Computed values

With a mean-field microkinetic model on rev-vdW-DF2 (worse than guessing on published processes), we obtain for thermal ALD of Ni on Ni(111) from Ni(dmap)2, then AlH3(N(CH3)3) (doses: 10 Pa for 2 s then 100 Pa for 10 s, with 5 s purges, dmap: 1-dimethylamino-2-propoxide) (remark: this model missed its lab check; may miss an oxide, with no Hubbard U; the model has no sink for the precursor's carbon, so any that stays limits growth; the cycles deposit an excess of the co-reactant's metal, with solid Al2O3 favoured; the co-reactant alone keeps depositing its own metal) a net Ni loading per cycle at T = 100 °C of 0.054 atoms/nm².

Calculations on sequential thermal exposure of Ni/Si-terminated NiSi(010) (axes b < a < c) to Ni(CH2CHCH2)2 and then SiH2I2 for NiSi ALD (doses: 10 Pa for 2 s then 100 Pa for 10 s, with 5 s purges) with a mean-field microkinetic model on RPBE//rev-vdW-DF2 (worse than guessing on published processes) (remark: this model missed its lab check; growth from the precursor alone may be false; the precursor already loosens a ligand as it lands; the model has no sink for the precursor's carbon, so any that stays limits growth; some by-products' volatility is assumed; saturation is unsure, as dense layers rebuild the surface; unlimited, CVD-like growth from an endless supply of gas, off the film's composition, with solid C favoured; the precursor alone deposits more if its residues can form a compound) yield a net Ni loading per cycle at T = 400 °C of 290 atoms/nm² and a net Si loading per cycle at T = 400 °C of 1.4 atoms/nm².